Simulation summary

HgMn3Cl8 (R-3m) / r²SCAN+U+rVV10 shifted to the HSE06 gap / refractive index at long wavelengths 1.87 / electronic permittivity 3.50 / refractive index at 589 nm 1.91 / birefringence at long wavelengths 0.060 / birefringence at 589 nm 0.066 / Abbe number 32
trigonal TlCeMo2O8 (P-3m1) / r²SCAN+U shifted to the HSE06 gap / refractive index at long wavelengths 1.83 / electronic permittivity 3.34 / refractive index at 589 nm 1.86 / birefringence at long wavelengths 0.045 / birefringence at 589 nm 0.046 / Abbe number 33
RbTl2InCl4 (P2/m) / r²SCAN+rVV10 shifted to the HSE06 gap / refractive index at long wavelengths 2.00 / electronic permittivity 4.00 / refractive index at 589 nm 2.10 / birefringence at long wavelengths 0.003 / birefringence at 589 nm 0.004 / Abbe number 11
monoclinic BaAl2TiO6 (C2/c) / r²SCAN shifted to the HSE06 gap / refractive index at long wavelengths 1.78 / electronic permittivity 3.16 / refractive index at 589 nm 1.80 / birefringence at long wavelengths 0.088 / birefringence at 589 nm 0.092 / Abbe number 42
orthorhombic RbAg2AsS4 (I222) / r²SCAN+rVV10 shifted to the HSE06 gap / refractive index at long wavelengths 2.37 / electronic permittivity 5.62 / refractive index at 589 nm 2.54 / birefringence at long wavelengths 0.144 / birefringence at 589 nm 0.188 / onset of direct absorption at 1 per μm 2.66 eV
Co2TiO4 (Imma) / r²SCAN+U shifted to the HSE06 gap / refractive index at long wavelengths 2.21 / electronic permittivity 4.90 / refractive index at 589 nm 2.33 / birefringence at long wavelengths 0.134 / birefringence at 589 nm 0.175 / onset of direct absorption at 1 per μm 2.93 eV
CsNiO2 (C2/c) / r²SCAN+U shifted to the HSE06 gap / refractive index at long wavelengths 1.87 / electronic permittivity 3.50 / refractive index at 589 nm 1.97 / birefringence at long wavelengths 0.482 / birefringence at 589 nm 0.632 / Abbe number 9.8
rhombohedral ZnThN2 (R-3m) / r²SCAN shifted to the HSE06 gap / refractive index at long wavelengths 2.40 / electronic permittivity 5.76 / refractive index at 589 nm 2.54 / birefringence at long wavelengths 0.097 / birefringence at 589 nm 0.142 / Abbe number 13
monoclinic BiRuS (P2_1/c) / r²SCAN shifted to the HSE06 gap / refractive index at long wavelengths 4.65 / electronic permittivity 21.6 / refractive index at 589 nm 5.10 / birefringence at long wavelengths 0.346 / birefringence at 589 nm 0.765 / onset of direct absorption at 1 per μm 1.07 eV
hexagonal LaSeF (P-6m2) / r²SCAN shifted to the HSE06 gap / refractive index at long wavelengths 2.37 / electronic permittivity 5.63 / refractive index at 589 nm 2.57 / birefringence at long wavelengths 0.107 / birefringence at 589 nm 0.077 / onset of direct absorption at 1 per μm 2.22 eV
PuHCl5 (C2/c) / r²SCAN+rVV10 shifted to the HSE06 gap / refractive index at long wavelengths 1.91 / electronic permittivity 3.63 / refractive index at 589 nm 2.00 / birefringence at long wavelengths 0.233 / birefringence at 589 nm 0.294 / onset of direct absorption at 1 per μm 2.48 eV
monoclinic Na3Mg2FeO6 (C2/m) / r²SCAN+U shifted to the HSE06 gap / refractive index at long wavelengths 2.19 / electronic permittivity 4.79 / refractive index at 589 nm 2.45 / birefringence at long wavelengths 0.187 / birefringence at 589 nm 0.294 / onset of direct absorption at 1 per μm 2.79 eV
Sr2ZnBi2 (Cmc21) / r²SCAN+rVV10 shifted to the HSE06 gap / refractive index at long wavelengths 3.64 / electronic permittivity 13.3 / refractive index at 589 nm 4.31 / birefringence at long wavelengths 0.090 / birefringence at 589 nm 0.151 / onset of direct absorption at 1 per μm 0.54 eV
orthorhombic K3Ga3As4 (Pnna) / r²SCAN+rVV10 shifted to the HSE06 gap / refractive index at long wavelengths 2.87 / electronic permittivity 8.24 / refractive index at 589 nm 3.39 / birefringence at long wavelengths 0.308 / birefringence at 589 nm 0.420 / onset of direct absorption at 1 per μm 1.85 eV
tetragonal CsRbSr2Bi2 (P4mm) / r²SCAN+rVV10 shifted to the HSE06 gap / refractive index at long wavelengths 2.58 / electronic permittivity 6.65 / refractive index at 589 nm 3.30 / birefringence at long wavelengths 0.014 / birefringence at 589 nm 0.240 / onset of direct absorption at 1 per μm 1.66 eV
monoclinic Rb2PuS3 (C2/m) / r²SCAN+rVV10 shifted to the HSE06 gap / refractive index at long wavelengths 2.28 / electronic permittivity 5.21 / refractive index at 589 nm 2.35 / birefringence at long wavelengths 0.286 / birefringence at 589 nm 0.447 / onset of direct absorption at 1 per μm 1.74 eV
Tm2Cu2O5 (Pna21) / r²SCAN shifted to the HSE06 gap / refractive index at long wavelengths 1.97 / electronic permittivity 3.89 / refractive index at 589 nm 2.02 / birefringence at long wavelengths 0.086 / birefringence at 589 nm 0.104 / Abbe number 25
C10H8N2O5 (Ima2) / r²SCAN+rVV10 shifted to the HSE06 gap / refractive index at long wavelengths 1.83 / electronic permittivity 3.34 / refractive index at 589 nm 1.91 / birefringence at long wavelengths 0.504 / birefringence at 589 nm 0.606 / onset of direct absorption at 1 per μm 2.71 eV
monoclinic C8H12N2O3 (P2_1) / r²SCAN+rVV10 shifted to the HSE06 gap / refractive index at long wavelengths 1.65 / electronic permittivity 2.72 / refractive index at 589 nm 1.66 / birefringence at long wavelengths 0.089 / birefringence at 589 nm 0.093 / Abbe number 69
TlTmIn2Cl6 (R-3) / r²SCAN+rVV10 shifted to the HSE06 gap / refractive index at long wavelengths 1.97 / electronic permittivity 3.89 / refractive index at 589 nm 2.05 / birefringence at long wavelengths 0.019 / birefringence at 589 nm 0.035 / Abbe number 18
triclinic C13H16N2O2S (P-1) / r²SCAN+rVV10 shifted to the HSE06 gap / refractive index at long wavelengths 1.82 / electronic permittivity 3.31 / refractive index at 589 nm 1.90 / birefringence at long wavelengths 0.461 / birefringence at 589 nm 0.577 / Abbe number 12
Mn(BF4)2 (C2/m) / r²SCAN+U+rVV10 shifted to the HSE06 gap / refractive index at long wavelengths 1.40 / electronic permittivity 1.95 / refractive index at 589 nm 1.40 / birefringence at long wavelengths 0.029 / birefringence at 589 nm 0.030 / Abbe number 130
VP4O12 (C2/c) / r²SCAN+U shifted to the HSE06 gap / refractive index at long wavelengths 1.74 / electronic permittivity 3.02 / refractive index at 589 nm 1.78 / birefringence at long wavelengths 0.164 / birefringence at 589 nm 0.211 / Abbe number 20
Ra2AmNbO6 (Fm-3m) / r²SCAN shifted to the HSE06 gap / refractive index at long wavelengths 2.10 / electronic permittivity 4.42 / refractive index at 589 nm 2.17 / onset of direct absorption at 1 per μm 2.71 eV / computed onset above band gap 0.21 eV / onset of direct absorption at 10 per μm 3.31 eV
rhombohedral C21H21ClO3Sn (R3) / r²SCAN+rVV10 shifted to the HSE06 gap / refractive index at long wavelengths 1.77 / electronic permittivity 3.14 / refractive index at 589 nm 1.82 / birefringence at long wavelengths 0.020 / birefringence at 589 nm 0.020 / Abbe number 23
monoclinic C7H5ONS (P2_1) / r²SCAN+rVV10 shifted to the HSE06 gap / refractive index at long wavelengths 1.91 / electronic permittivity 3.64 / refractive index at 589 nm 1.99 / birefringence at long wavelengths 0.671 / birefringence at 589 nm 0.794 / Abbe number 15
monoclinic Li4ZnReO6 (C2) / r²SCAN shifted to the HSE06 gap / refractive index at long wavelengths 2.46 / electronic permittivity 6.03 / birefringence at long wavelengths 0.699 / birefringence at 589 nm 2.099 / onset of direct absorption at 1 per μm 1.66 eV / computed onset above band gap 0.04 eV
triclinic C9H13NO10 (P-1) / r²SCAN+rVV10 shifted to the HSE06 gap / refractive index at long wavelengths 1.63 / electronic permittivity 2.66 / refractive index at 589 nm 1.65 / birefringence at long wavelengths 0.299 / birefringence at 589 nm 0.319 / Abbe number 39
monoclinic Cm2Br3 (C2/m) / r²SCAN+rVV10 shifted to the HSE06 gap / refractive index at long wavelengths 2.80 / electronic permittivity 7.86 / refractive index at 589 nm 2.63 / birefringence at long wavelengths 0.388 / birefringence at 589 nm 0.289 / onset of direct absorption at 1 per μm 1.20 eV
NaW6CCl18 (P1) / r²SCAN+U+rVV10 shifted to the HSE06 gap / refractive index at long wavelengths 2.35 / electronic permittivity 5.54 / refractive index at 589 nm 2.32 / birefringence at long wavelengths 0.122 / birefringence at 589 nm 0.233 / onset of direct absorption at 1 per μm 1.07 eV
bonshtedtite (Na3Fe(CO3)(PO4)) / r²SCAN+U shifted to the HSE06 gap / refractive index at long wavelengths 1.61 / electronic permittivity 2.58 / refractive index at 589 nm 1.62 / birefringence at long wavelengths 0.070 / birefringence at 589 nm 0.073 / Abbe number 54
cubic Cs2HgTe (Fm-3m) / r²SCAN shifted to the HSE06 gap + SOC / refractive index at long wavelengths 2.43 / electronic permittivity 5.91 / refractive index at 589 nm 3.09 / onset of direct absorption at 1 per μm 2.33 eV / computed onset above band gap 0.14 eV / onset of direct absorption at 10 per μm 2.36 eV